Simulation summary

1. K2NiF4-type dibarium stannate, bands: hse06, direction: fastest, kelvin: 300, field: 300, length: 50, deformation: 0.5: ensemble Monte Carlo (on r2SCAN's valleys corrected by HSE06, with an input set by hand) (remark: with an input chosen by hand) maximum drift velocity of electrons 1.84 10⁷ cm/s, field at which electrons reach 90% of their maximum velocity 430 kV/cm, drift velocity of electrons at 300 kV/cm 1.32 10⁷ cm/s, mean energy of electrons at 300 kV/cm 0.092 eV, mean velocity of electrons over their first 50 nm at 300 kV/cm 1.28 10⁷ cm/s, electron mobility along the field by Monte Carlo 87 cm²/(V s)
2. AgCd₂InSe₄ (I-42m), bands: hse06, direction: fastest, kelvin: 300, field: 100, length: 50: ensemble Monte Carlo (on r2SCAN's valleys corrected by HSE06) maximum drift velocity of electrons 1.86 10⁷ cm/s, field at which electrons reach 90% of their maximum velocity 13 kV/cm, field at the electrons' peak velocity 17 kV/cm, fall of the electrons' velocity between the field of its maximum and twice that field 33 %, mean velocity of electrons over their first 50 nm at 100 kV/cm 4.19 10⁷ cm/s, electron mobility along the field by Monte Carlo 1500 cm²/(V s)
3. K₄CdAs₂ (R-3m), bands: hse06, direction: fastest, kelvin: 300, field: 100, length: 50, screening: 0.0088: ensemble Monte Carlo (on r2SCAN's valleys corrected by HSE06, with an input set by hand) (remark: with an input chosen by hand) maximum drift velocity of electrons 0.75 10⁷ cm/s, field at which electrons reach 90% of their maximum velocity 5.2 kV/cm, field at the electrons' peak velocity 6.7 kV/cm, fall of the electrons' velocity between the field of its maximum and twice that field 33 %, drift velocity of electrons at 100 kV/cm 0.23 10⁷ cm/s, mean energy of electrons at 100 kV/cm 0.771 eV
4. SrMg₂P₂ (P-3m1), bands: hse06, direction: fastest, kelvin: 300, field: 100, length: 50, screening: 0.0239: ensemble Monte Carlo (on r2SCAN's valleys corrected by HSE06, with an input set by hand) (remark: with an input chosen by hand) maximum drift velocity of electrons 1.198 10⁷ cm/s, field at which electrons reach 90% of their maximum velocity 57 kV/cm, drift velocity of electrons at 100 kV/cm 1.18 10⁷ cm/s, mean energy of electrons at 100 kV/cm 0.317 eV, mean velocity of electrons over their first 50 nm at 100 kV/cm 1.42 10⁷ cm/s, electron mobility along the field by Monte Carlo 330 cm²/(V s)